When Si on the Ru site at the Σ3 (111)[1-10] symmetric tilt grain boundary of CsCl-type RuAl (1.62 solute atoms/nm²) is calculated with DFT-PBEsol (remark: not checked against measurements), the segregation energy relative to the equivalent site in bulk RuAl (negative if bound), most stable site is -1.41 eV.

We ran RPBE + transition-state theory with a kT/h prefactor on a regular Hf-O bond near the interface of amorphous HfO2 on monolayer WS2 (2.2 Å into the amorphous HfO2 from interface 1, total charge 0, reaction: Hf-O + H2 → Hf-H + H-O) (remark: one path at one site in one model; not checked against measurements) and found that its order of magnitude, log10(k/s⁻¹), of the forward rate with zero-point vibrational energy correction at 125 °C is 7.1 and its order of magnitude, log10(k/s⁻¹), of the forward rate with zero-point vibrational energy correction at 400 °C is 9.7.

When the gas-phase protolysis MoO2Cl2 + (CH3)3CNH2 → MoO2((CH3)3CNH)Cl + HCl is calculated with transition-state theory with Eckart tunneling on PBE0-D3(BJ)//ωB97X-D3(BJ) (remark: the same calculation in ωB97M-V missed its lab check on rates), the log10 of the high-pressure-limit rate constant (cm³ molecule⁻¹ s⁻¹) at 100 °C is -19.4, the log10 of the high-pressure-limit rate constant (cm³ molecule⁻¹ s⁻¹) at 200 °C is -18.6, the log10 of the high-pressure-limit rate constant (cm³ molecule⁻¹ s⁻¹) at 300 °C is -18.0 and the log10 of the high-pressure-limit rate constant (cm³ molecule⁻¹ s⁻¹) at 400 °C is -17.6.

When the reaction N(CH3)2* → CH3NCH2* + H* on Si/Ti-terminated C54-TiSi2(131) (axes a < b < c) is calculated with r2SCAN+rVV10//rev-vdW-DF2 (remark: not checked against measurements), the ΔE_rxn (species adsorbed separately) is -0.08 eV.

We ran rev-vdW-DF2//r2SCAN+rVV10 on the reaction O-H* + Hf(NMe2)4 → O-Hf(NMe2)3* + HNMe2 (Hf(NMe2)4 = tetrakis(dimethylamido)hafnium) at a full inhibitor layer of butanethiol (bound by BuSH + OH* → C4H9S* + H2O; 5.2 per nm²) on amorphous InGaZnO4 with 6.9×10¹⁴ OH/cm² (A = 1.16 nm² per cell) (remark: not checked against measurements; from a constrained structure, not a true saddle; one patch of a glass that a learned potential made; the slab has a lower form) and found that its apparent barrier (transition state vs. separated reactants) is 4.81 eV, its energy barrier with respect to the adsorbed state is 5.48 eV and its ΔE_TS = E_TS(with inhibitor) − E_TS(without inhibitor), best site on each surface is 6.44 eV.

When CaGe [Cmcm, no. 63] (DFT-r2SCAN optimised structure, c_0 < a_0 < b_0) is calculated with LAK + Boltzmann transport with a constant mean free path (remark: not checked against measurements), the three-axis-averaged transverse orbital Δρ/ρ(0) at Bℓ = 100 T nm (ℓ the mean free path) is 0.68 %, the three-axis-averaged transverse orbital Δρ/ρ(0) at Bℓ = 1000 T nm (ℓ the mean free path) is 36 %, the orbital Δρ_∥/ρ_0 averaged over three axes at Bℓ = 100 T·nm is 0.21 % and the orbital Δρ_∥/ρ_0 averaged over three axes at Bℓ = 1000 T·nm is 6.2 %.

When a S–Cl defect pair (S_Si–Cl_i) in silicon-I (charge 0, spin 1/2, about Cs symmetry, nucleus: Si with 4 Si at 2.35 to 2.36 Å, 5.61 Å from the atom with the most spin, mean of 2 alike) is calculated with DD-PBE0 on HSE06 geometries, the atomic spin population (Voronoi partitioning) is 0.018 electrons.

We ran DFT-r2SCAN on Mg segregant at the Al-terminated Mo(110)/α-Al2O3(0001) coincidence interface (most open Mo site substituted (one solute per 0.77 nm²), 11:4 commensurate cells, misorientation 7.1°, Al2O3 strains 2.4% and -3.9%) (remark: not checked against measurements; an idealized interface, with no sites tried inside the Al2O3; the cell's two interfaces act on each other across the thin layer) and found that its E_seg relative to a substitutional site in bulk Mo (negative if bound) is -0.20 eV.

When B2 MgLu [Pm-3m, no. 221] is calculated with r2SCAN + Boltzmann transport with electron-phonon scattering (remark: this method missed its lab check on Hall coefficients for a constant mean free path), the ordinary Hall coefficient for ω_cτ ≪ 1 at 295 K (R_H < 0 for electrons) is -1.40 ×10⁻¹⁰ m³/C and the 295 K carrier Hall mobility (phonon scattering only) is 7.3 cm²/Vs.

We ran ωB97X-D3(BJ) on gaseous InH3(SMe2) (name: (dimethyl sulfide)trihydridoindium) and found that its q_Hirshfeld(In) is 0.25 e, its minimum Hirshfeld atomic charge among terminal H atoms on the central In is -0.18 e, its highest net Hirshfeld charge among H atoms bonded only to the central In is -0.17 e and its Hirshfeld charge on the dimethyl sulfide ligand is 0.27 e.

When wurtzite AlN with 16.7% Zn and 16.7% Zr on the cation sublattice (cell relaxed to zero stress, single Al32Zn8Zr8N48 SQS, all units switched together via the layered hexagonal phase) is calculated with DFT (LDA) (remark: the same calculation in r2SCAN+rVV10 missed its lab check; real films switch at far lower fields), the intrinsic coercive field for forward switching, from the steepest slope of the energy path is 17.7 MV/cm and the E_c,int from the path's maximum slope, backward direction is 17.4 MV/cm.

When ZrO2 in the tetragonal P42/nmc structure with Gd replacing 6.25% of the cations, charge-balanced by vacancies on 1.56% of the O sites (on a (001) polar-phase template at +1% epitaxial strain, in its own energetically favored orientation, one Zr30Gd2O63 quasirandom configuration) is calculated with HSE06 on r2SCAN+rVV10 geometries (remark: not checked against measurements; 4f levels left out), the calculated energy band gap (counting any defect levels) is 5.56 eV.

We ran DFT-PBEsol on a single Ir adatom on one layer of pseudomorphic Ru on Ir(111) (remark: not checked against measurements; the added element's arrangement is assumed) and found that its hopping barrier along the easiest diffusion direction is 0.582 eV.

We ran RPBE//r2SCAN+rVV10 on the reaction tBuCOOH → C5H9O2* + H* (by C-H scission; tBuCOOH = pivalic acid) on bare Ru(0001) (1.01 nm² cell) (remark: r2SCAN+rVV10 missed its lab check on barriers) and found that its energy barrier with respect to the adsorbed state is 1.53 eV and its apparent barrier (transition state vs. separated reactants) is 1.39 eV.

We ran DFT-HSE06 on oxygen vacancy near the a-SiO2/a-InGaZnO4 interface (model 2) (3.2 Å into the amorphous InGaZnO4 from interface 1, total charge +1, reaction: H in the O vacancy → the vacancy + H on a nearby anion) (remark: one path at one site in one model; an end point may not be fully relaxed; not checked against measurements) and found that its forward activation energy is 1.30 eV, its energy of the transition state relative to the final state is 0.45 eV and its reaction energy is 0.85 eV.

When the reaction [C4H9O3P]H* + HfI4 → [C4H9O3P]HfI3* + HI at a full inhibitor layer of butylphosphonic acid (bound by BuPO3H2 + OH* → PC4H10O3* + H2O; 3.4 per nm²) on amorphous SiO2 with 4.1×10¹⁴ OH/cm² (1.45 nm² supercell, gas pressure 10 Pa) is calculated with transition-state theory on ωB97M-V//r2SCAN+rVV10 (remark: not checked against measurements; a chelated product may be lower; one patch of a glass that a learned potential made; the slab has a lower form; with estimated vibrations), the log10 of the site-normalised net rate (s⁻¹) at 150 °C, parallel reactions not considered is 4.0, the log10 of the site-normalised net rate (s⁻¹) at 250 °C, parallel reactions not considered is 3.9 and the log10 of the site-normalised net rate (s⁻¹) at 350 °C, parallel reactions not considered is 3.9.